Within HSE06 on r2SCAN geometries, a Ga atom (bonded to 4 O; 3.58 Å from the defect) at interstitial H (charge -1; as H on metal; nearest metals Zn at 1.7 Å, Ga at 1.7 Å, Zn at 2.6 Å, Ga at 3.2 Å and In at 3.3 Å) in amorphous In-Ga-Zn oxide (In:Ga:Zn = 1:1:2) (remark: such values missed their lab check; a learned potential made the glass; usually not the lowest form at this charge; includes a lasting rearrangement of the glass; the sign means little, as η is near 1) is found to have a ⁷¹Ga quadrupolar coupling constant C_Q of -16.5 MHz.
Within r2SCAN on HSE06 geometries, a defect pair of an Al monovacancy and a Si substitutional on Al in aluminum nitride (charge -1, spin 1/2, about C1 symmetry, nucleus: Al with 4 N at 1.86 to 1.89 Å, 1.88 Å from the atom with the most spin) (remark: the isotropic part lacks core polarization) is found to have a ²⁷Al Fermi contact coupling A_iso of -25.6 MHz and a b(²⁷Al) = (A∥ − A_iso)/2 of 1.14 MHz.
an O vacancy in the near-interface region of the SiO2/4H-SiC stack with polar interfaces, model 3 (C-face (000-1) 4H-SiC/a-SiO2 interface 2, site 2.3 Å into the SiO2, bonded to 2 Si) was studied in HISS (remark: one site in one model; the same calculation in HSE06 missed its lab check), where its effective U for charge state +1 equals -0.65 eV.
Within PBEsol ΔSCF on HSE06 geometries, an O atom (bonded to 1 O at 1.46 Å and 2 Hf at 2.25 to 2.29 Å; bonded to the added O; 1.9 Å into the amorphous HfO2 from the interface) at interstitial O (charge 0; 0.5 Å into the amorphous HfO2 from the interface) in a stack of a-HfO2/a-InGaZnO4 stack (remark: atoms' shifts narrowly missed their lab check; one small model of the interface) is found to have an EB − ⟨EB⟩ for O 1s (average taken inside the amorphous HfO2 without the defect) of 2.36 eV, an initial-state term of the O 1s XPS chemical shift, measured from the mean peak position within the amorphous HfO2 layer of the model without the defect of 2.28 eV and a final-state contribution to the O 1s core-level shift relative to the mean line inside defect-free amorphous HfO2 of 0.08 eV.
A Na substitutional on Si in 4H-silicon carbide [#186] (-3 charged defect on a quasi-cubic Si site of the 4H lattice) was studied in PBEsol (partly with r2SCAN force constants) + T-matrix (remark: not checked against measurements; the defect's scattering is probably a little low; a charged defect's resonance can depend on the cell's size; from a small supercell, whose images affect the defect strongly), where its ν_res, lowest resonant scattering frequency of phonons, sharp or broad, from phase shifts equals 5.6 THz.
Within HSE06, a defect pair of a single vacancy and a substitutional P impurity in germanium (S = 1/2 center of roughly Cs symmetry in charge state 0, lattice constants from experiment) (remark: probably depends on the cell's size; sensitive to the k-mesh) is found to have a total net spin on germanium atoms of 0.99 electrons and a total net spin on phosphorus atoms of 0.01 electrons.
Within rev-vdW-DF2, an ordered monolayer of the carboxylic acid C3H6O2 (R-COOH → RCOO* + ½ H2, R = ethyl) on (111) face of bare platinum (molecular coverage 4.28 nm⁻², 2 per periodic cell) (remark: not checked against measurements) is found to have a reaction energy per molecule relative to the uncoated surface and gas-phase molecules (negative = favorable) of -0.44 eV, an area-normalised energy of reaction between the uncoated substrate and the vapour (negative when exothermic) of -1.9 eV/nm² and a work function of the bare surface of 5.99 eV.
Within TASK on r2SCAN geometries, wz-CdSe (P6_3mc) with Br substituting on 6.25% of the Se sites, 1.1×10²¹ cm⁻³ (regular array of uncharged dopant atoms, r2SCAN+rVV10-optimized cell of the undoped host, spin-orbit effects omitted) (remark: not checked against measurements) is found to have an EF − EC of 1.317 eV.
the reaction SiHCl3* → SiHCl2* + Cl* on Ru/Si-terminated CsCl-type RuSi(110) precovered with 16.5 Ru per nm² (0.97 nm² cell) was studied in RPBE//rev-vdW-DF2 (remark: the program warned about an electronic state; the saddle is mainly another motion than the bond's breaking; the clean surface's value is doubtful; further bonds break past the saddle), where its change in transition-state energy from the clean surface, with both energies relative to the gas equals -0.94 eV.
Within r²SCAN, a Ga atom (bonded to 5 O; 2.73 Å from the defect) at interstitial H (charge -1; as a hydroxyl; nearest metals Ga at 2.4 Å, Ga at 2.6 Å, Ga at 2.7 Å, Zn at 3.0 Å and Ga at 3.2 Å) in amorphous Ga-Zn oxide (Ga:Zn = 5:1) (remark: not checked against measurements; a learned potential made the glass; metals trap two of the electrons; without the cell's charged background, about 0.2 eV higher per unit of positive charge; with the core hole its sign may differ) is found to have an initial-state Ga 1s core-level binding energy shift relative to the Ga average in the defect-free film of -0.78 eV and a Ga 1s BE shift (initial state only, same atom, defective minus pristine) of 0.05 eV.
H atom transfer from adsorbed CH2CHNH2 to the Al-terminated NiAl(100) surface, leaving CHCHNH2* was studied in harmonic transition-state theory on rev-vdW-DF2 (remark: this method missed its lab check on barriers), where its log₁₀ of the forward rate constant kf (s⁻¹) at 200 °C equals 0.8, its log₁₀ of the forward rate constant kf (s⁻¹) at 300 °C equals 3.0, its log₁₀ of the forward rate constant kf (s⁻¹) at 400 °C equals 4.5, its base-10 logarithm of the per-site reverse rate constant in s⁻¹ at 300 °C and unit coverages equals 0.1 and its log10 γ at 300 °C, γ = reaction probability per gas-surface collision equals 0.0.
Within r²SCAN, Co replacing Ni at the coincidence heterointerface of NiAl(110) and the Si-terminated (111) face of 3C-SiC (solute coverage 1 atom per 1.16 nm², 10:14 coincidence cell, 10.9° rotation, SiC strained 1.4% and -0.6%) (remark: not checked against measurements; an idealized interface, with no sites tried inside the SiC) is found to have a solute binding energy at the most stable site relative to a substitutional site in bulk NiAl, negative if bound of -0.20 eV.
a single zinc atom on the (100) face of copper was studied in RPBE (remark: the same calculation in r2SCAN+rVV10 missed its lab check on barriers), where its lowest hopping diffusion barrier equals 0.238 eV and its exchange-mechanism migration barrier of the adatom at the surface equals 0.765 eV.
Within r2SCAN+rVV10, the alpha-PbO2-type polymorph of TiO2 with 2 yttrium and 1 molybdenum co-substituted for titanium in every 16 formula units (stress-free P1 structure, lowest-energy arrangement identified) (remark: not checked against measurements; the α-PbO2-type cell is partly reconstructed; the α-PbO2-type cell's phonons weren't tested) is found to have a shortest cell length of 4.630 Å, a second-longest lattice constant of 4.986 Å, a maximum lattice parameter of 5.536 Å, a V_cell/Z of 31.93 Å3 and a largest atomic shift from an ideal position of 0.53 Å.
Within r2SCAN+rVV10, AbA BcB-stacked Janus bilayer MoSSe (S-Mo-Se/Se-Mo-S) (εxx = εyy = -2%, atomic planes listed from the bottom, A/B/C for anions and a/b/c for cations) (remark: not checked against measurements) is found to have an Ev(K) vs. top-surface vacuum level of -6.196 eV, a layer-resolved VBM weight (layer 1, numbered bottom to top) of 1 %, a layer-resolved VBM weight (layer 2, numbered bottom to top) of 99 %, a conduction band edge Ec at 0.56 of the Γ–K distance from the zone center, relative to the vacuum level on the upper side of -4.622 eV, a projected weight of the lowest-energy conduction band state on layer 1 from the bottom of 55 % and a projected weight of the lowest-energy conduction band state on layer 2 from the bottom of 45 %.
bulk CdTe (F-43m) in which 1.56% of the tellurium sites are occupied by arsenic (impurity density 2.3×10²⁰ cm⁻³) (regular array of uncharged dopant atoms, r2SCAN+rVV10-optimized cell of the undoped host, spin-orbit effects omitted) was studied in LAK on r2SCAN geometries (remark: the same calculation in HSE06 missed its lab check), where its calculated band-gap change ΔEg for jellium hole doping of the pure host to the same carrier concentration equals 0.003 eV, its absorption-edge upshift ΔE (undoped host + jellium, same hole concentration p) equals 0.167 eV, its optical effective mass of the undoped host with the same number of holes in a jellium background equals 0.605 m0 and its unscreened Drude plasma frequency of the pure host with equivalent jellium-compensated hole doping equals 0.717 eV.